{"compound": "SiSe", "space_group": "F-43m", "method": "rev-vdW-DF2", "electronic DOS in a window of about ±0.2 eV centered on the Fermi energy [states/eV per atom]": 0.399, "mean carrier speed at the Fermi energy [10⁵ m/s]": 5.559, "total-energy difference E − E_Cmc21 [meV/atom]": 675.2}
{"compound": "rhombohedral TaW₂C₂", "space_group": "No. 166", "method": "WC", "electronic DOS in a window of about ±0.2 eV centered on the Fermi energy [states/eV per atom]": 0.379}
{"compound": "Re3S5Se", "space_group": "P3m1", "method": "r²SCAN+D3(BJ)", "electronic DOS in a window of about ±0.2 eV centered on the Fermi energy [states/eV per atom]": 0.884}
{"compound": "orthorhombic MgHf₃Ir₂NiIn₂", "space_group": "No. 38", "method": "rVV10", "electronic DOS in a window of about ±0.2 eV centered on the Fermi energy [states/eV per atom]": 0.579}
{"compound": "TaMn4Mo5", "space_group": "P4/mmm", "method": "r²SCAN", "remark": "doubtful", "electronic DOS in a window of about ±0.2 eV centered on the Fermi energy [states/eV per atom]": 0.965, "spin polarization P close to the Fermi level [%]": 40.62, "polycrystalline shear modulus in the Voigt-Reuss-Hill approximation [GPa]": 49.19, "E_Hill [GPa]": 133.5, "stiffness matrix element C11 [GPa]": 224.1, "stiffness matrix element C12 [GPa]": 143.7}
{"compound": "cubic LiPd₂Sb", "space_group": "No. 225", "method": "rSCAN", "electronic DOS in a window of about ±0.2 eV centered on the Fermi energy [states/eV per atom]": 0.381, "mean carrier speed at the Fermi energy [10⁵ m/s]": 8.601}
{"compound": "Ti4CdC2As", "space_group": "P-6m2", "method": "r²SCAN", "electronic DOS in a window of about ±0.2 eV centered on the Fermi energy [states/eV per atom]": 0.633}
{"compound": "Mg3TaAu4", "space_group": "P4/mmm", "system": "on the lattice of Mg3HfAu4", "method": "r²SCAN", "electronic DOS in a window of about ±0.2 eV centered on the Fermi energy [states/eV per atom]": 0.426, "polycrystalline shear modulus in the Voigt-Reuss-Hill approximation [GPa]": 35.30, "E_Hill [GPa]": 93.95, "stiffness matrix element C11 [GPa]": 110.5, "stiffness matrix element C12 [GPa]": 82.19, "stiffness matrix element C13 [GPa]": 81.73}